First-principles data

Q: What does r2SCAN meta-GGA give for MgRu2O6 (P4_2/mnm)?
A: The maximum local moment m_max is 1.26 Bohr magnetons, the net magnetization is 0.00 T and the energy by which FM order is favored over the best competing order is -224 meV per magnetic atom.

Task: estimate the r2SCAN meta-GGA result for the (100) surface of W3B2 (P4/mbm).
Answer: γ_surf 3.29 J m-2